DFT results

When Sr2AlS3 in P2/c is calculated with r2SCAN meta-GGA, the formation energy from the elements is -1.92 eV/atom.